LDA gives the (1 0 0) surface plane of Ga₅N₂P₂As (Imm2) (t_film = 5.5 Å) an ionization energy of 4.9 eV. TASK gives Sr₂CN₂ClBr (Cm) a calculated widest gap near the Fermi level of 6.391 eV and a calculated gap between filled and empty levels of 6.391 eV.